Calculated properties

## the (313) twin boundary in C54 TiSi2, with a the shortest axis and c the longest
r2SCAN meta-GGA results
remark: not checked against measurements
grain-boundary energy γGB: 1.348 J/m2
area-normalized excess volume: 0.15 Å

## reaction Cu(hfac)(vtms)* → Cu(hfac)* + vtms* on Al-terminated θ-CuAl2(001), hfac: hexafluoroacetylacetonate, vtms: vinyltrimethylsilane, SiC5H12
harmonic transition-state theory on r²SCAN+rVV10//rev-vdW-DF2 results
remark: the same calculation in rev-vdW-DF2 missed its lab check on barriers; it probably has a faster way to split; only an estimate, as no saddle converged
log10 k_fwd (s⁻¹) at 200 °C: 2.7
log10 k_fwd (s⁻¹) at 300 °C: 4.7
log10 k_fwd (s⁻¹) at 400 °C: 6.1
log₁₀(k_−1/s⁻¹), reverse step, per site with θ = 1 for each reacting adsorbate, T = 300 °C: -5.8
log10 of the reactive sticking probability at 300 °C: 0.0

## ligand dissociation step Ru(cyclo[CCHCHCHCHCH])(ad) → cyclo[CCHCHCHCHCH](ad) + Ru(ad) on the Al-terminated (100) facet of RuAl
harmonic transition-state theory on r²SCAN+rVV10//rev-vdW-DF2 results
remark: the same calculation in rev-vdW-DF2 missed its lab check on barriers; only an estimate, as no saddle converged
log10 k_fwd (s⁻¹) at 200 °C: 1.3
log10 k_fwd (s⁻¹) at 300 °C: 3.4
log10 k_fwd (s⁻¹) at 400 °C: 4.9
log₁₀(k_−1/s⁻¹), reverse step, per site with θ = 1 for each reacting adsorbate, T = 300 °C: 11.8

## OSiO adsorbed on Al/Ni-terminated NiAl(110)
rev-vdW-DF2 results
remark: this method missed its lab check
formation energy w.r.t. H2O(g) + SiH4(g) + H2(g): -2.42 eV

## c-silicon, complex formed by a Pt substitutional and the O interstitial, charge -1, spin 1/2, about Cs symmetry, nucleus: Si with 4 Si at 2.36 to 2.37 Å, 5.92 Å from the atom with the most spin, mean of 2 alike
DD-PBE0 on HSE06 geometries results
remark: sensitive to the k-mesh
Voronoi spin population of the atom: 0.034 electrons

## stack of Si3N4 on the polar faces of GaN, heterointerface 2, N-polar GaN(000-1)/Si3N4
TASK results
remark: one small model of the interface; the same calculation in HSE06 missed its lab check
VBO (VBM of GaN minus VBM of amorphous Si3N4): -0.37 eV
conduction band minimum of amorphous Si3N4 relative to the GaN conduction band minimum: 1.77 eV

## interstitial N2 molecule in amorphous In-Ga-Zn oxide (In:Ga:Zn = 10:1:1), EC − EF = 0 eV, reference: N2(g)
DD-PBE0 results
remark: a learned potential made the glass; not checked against measurements; without dispersion
s.d. of the q = 0 defect formation energy (DFE) among sites next to voids: 0.46 eV

## As substituting for Se in free-standing monolayer InSe
rev-vdW-DF2 results
remark: not checked against measurements
E_f^0 referenced to solid arsenic and solid selenium: 1.75 eV

## bare monoclinic HfO2(-111), ordered monolayer of the sulfonic acid C12H26O3S (R-SO3H → RSO3* + H*, R = dodecyl, H* on a surface anion), 4.58 molecules per nm², 2 per cell
rev-vdW-DF2 results
remark: this kind of calculation missed its lab check; such tilts were far too large
average chain tilt angle with respect to the surface normal: 38 °

## gas-phase reaction Sc(Me-amd)Cp2 → Sc(CH3NC(CH2)NCH3)Cp + CpH, Me-amd: N,N'-dimethylacetamidinate
rev-vdW-DF2//PBE0-D3(BJ) results
remark: not checked against measurements
molar enthalpy of reaction at 298 K: 281.5 kJ mol⁻¹

## gas-phase SiH2⁺ production via e⁻ + SiH2(NCO) → SiH2⁺ + NCO + 2e⁻
B2GP-PLYP-D3(BJ)//ωB97X-D3(BJ) results
remark: not checked against measurements
minimum energy thermochemically required for the reaction at 0 K: 13.08 eV

## amorphous InGaZnO4 (cooled at 270 K/ps), O atom (bonded to 2 Ga and 1 Zn; 2.95 Å from the defect) at an O vacancy holding one H (charge +1; as H on metal; the missing O was bonded to 2 In, 1 Ga and 1 Zn; nearest metals In at 2.0 Å, Zn at 2.2 Å, In at 2.8 Å, Ga at 3.3 Å and Ga at 3.5 Å)
HSE06 on r²SCAN geometries results
remark: such values missed their lab check; a learned potential made the glass; includes a lasting rearrangement of the glass
electric quadrupole coupling constant C_Q of the O-17 nucleus: 5.40 MHz

## Ir(111)-(2×2) with 0.25 ML of O in fcc sites, Hf atom (bonded to 3 N and 5 C, and to O of the surface) of intact adsorbed HfCp(NMe2)3, at a coverage of 0.98/nm²
r²SCAN on r²SCAN+rVV10 geometries results
ground-state Bader charge of Hf: 2.38 e
Hf Bader charge (core-hole state, incl. hole charge): 2.29 e
adsorbate Bader electron gain in the core-hole state (overstates charge transfer): 0.80

## isolated Ru adatom at the A step of stepped Ru(0001), the step having a square microfacet and Bi in every third edge site
DFT (PBEsol) results
remark: the adatom is metastable, as it's lower once it enters or rearranges the surface; functionals disagree on its spin; the added element's arrangement is assumed
energy change on moving from the terrace to the foot of the step: -1.266 eV

## Si adatom on PdSi(100) (MnP prototype, Si-terminated), ideal bulk-truncated surface
r2SCAN meta-GGA results
remark: not checked against measurements; a lower path may exist; another, rearranged cut of this plane is lower; this ideal face wouldn't be stable in equilibrium
Vineyard pre-exponential factor of the jump rate across [010]: 13 THz
magnitude of the imaginary mode frequency at the saddle point for the hop across [010]: 3.3 THz

## gas-phase dissociative ionization e⁻ + AlMeCl → AlMe⁺ + Cl + 2 e⁻
ωB97M-V//ωB97X-D3(BJ) results
remark: not checked against measurements
minimum energy thermochemically required for the reaction at 0 K: 11.24 eV

## hydroxylated monoclinic ZrO2(-111), with 4.5 bridging OH per nm², after replacing 1.5 OH per nm² by F, 1.33 nm² cell
r²SCAN+rVV10 results
vacuum-level shift ΔE_vac from the unmodified surface, with the slab-interior potential as reference: 0.14 eV

## Sn2Mg2Ba [P4/nmm], r2SCAN-relaxed structure
PBEsol + Boltzmann transport with a constant relaxation time results
remark: the same calculation in r2SCAN missed its lab check on Hall coefficients for a constant mean free path; a component's sign depends on the scattering that is assumed; may not be converged; so anisotropic that a polycrystal's value can lie far from the mean
295 K ordinary Hall coeff. (low field, B along a, − for electrons, + for holes): 6.89 ×10⁻¹⁰ m³/C
ordinary Hall resistivity per unit field ρH/B at 295 K for weak B along c (negative for electron-like conduction): 0.682 ×10⁻¹⁰ m³/C
ordinary Hall effect (OHE) coefficient averaged over orientations at 295 K (weak field, negative for electrons): 4.82 ×10⁻¹⁰ m³/C

## the aqueous cleavage of the Si-N bond of SiH3-NHSiH3 (a cluster model of hydrogen-rich nitride or polysilazane) by acid hydrolysis with H3O⁺, 3 further explicit waters, etchant at 1 mol/L, associative path
r²SCAN-D4/SMD//B3LYP-D4 results
remark: this method missed its lab check; no saddle was found, so a constrained structure stands in for it
relative Gibbs energy of TS1 (Si-O formation, 25 °C, separated reactants taken as zero): 42.2 kJ mol⁻¹
ΔG_TS2 (Si-N breaking + H transfer, T = 25 °C, relative to the free reactants): 27.8 kJ mol⁻¹

## cobalt cluster (n = 2) on a bare TaN(100) substrate in the distorted cubic phase, lowest total energy among the structures sampled, no cluster-surface reaction
DFT (PBEsol) results
remark: the same calculation in r2SCAN+rVV10 missed its lab check; a soft, vacancy-free slab, unlike the real crystal
−E_form per atom of the adsorbed cluster, relative to isolated adatoms (positive = stable): 0.41 eV
detachment energy of one atom to an isolated adatom: 0.82 eV
formation energy per metal atom (reference: bulk metal): 1.51 eV
mean adsorption energy per atom relative to free atoms (positive = exothermic): 4.31 eV

## bare TiN(100), reaction [C2H5O]* + Ru(tmm)(CO)3 → [C2H5O]Ru(tmm)(CO)2* + CO (Ru(tmm)(CO)3 = tricarbonyl(trimethylenemethane)ruthenium) at a full inhibitor layer of ethanol (bound by EtOH → C2H5O* + ½ H2; 6.7 per nm²), 1.78 nm² cell, gas at 10 Pa
transition-state theory on rev-vdW-DF2//r²SCAN+rVV10 results
remark: not checked against measurements; from a constrained structure, not a true saddle; its electronic state is in doubt; the final products' energy is unknown; with estimated vibrations
log10 of the site-normalized net reaction rate in s⁻¹ at 150 °C, with competing channels neglected: -65.3
log10 of the site-normalized net reaction rate in s⁻¹ at 250 °C, with competing channels neglected: -53.3
log10 of the site-normalized net reaction rate in s⁻¹ at 350 °C, with competing channels neglected: -45.1

## a bilayer of WSSe (S-W-Se from the bottom) on MoSSe (Se-Mo-S from the bottom) in AbA CbC stacking, sites lettered from the bottom, anions in capitals, strained to a common lattice
optB86b-vdW results
remark: not checked against measurements
VBM relative to the vacuum level above: -4.771 eV
conduction band minimum relative to the top vacuum level: -3.788 eV

## Al2O3/SiO2 on Si(001), model's 20 Al atoms bonded to five O in the amorphous Al2O3 in a stack
PBEsol on HSE06 geometries results
remark: atoms' shifts narrowly missed their lab check; one small model of the interface; the frozen core made Al's shifts 12% off in test molecules
mean initial-state Al 2p core-level shift (CLS), referenced to the average BE inside the a-Al2O3: 0.29 eV
lowest initial-state Al 2p BE shift with respect to the average line position inside the a-Al2O3: -0.40 eV
highest initial-state Al 2p binding energy shift with respect to the average inside the a-Al2O3: 1.00 eV

## the gas-phase dissociative ionization e⁻ + Mo(CO)2(CNMe) → Mo(CO)2 + CNMe⁺ + 2 e⁻, CNMe: methyl isocyanide
ωB97M-V//ωB97X-D3(BJ) results
remark: not checked against measurements; a ground state's spin is unsure
minimum energy thermochemically required for the reaction at 0 K: 13.74 eV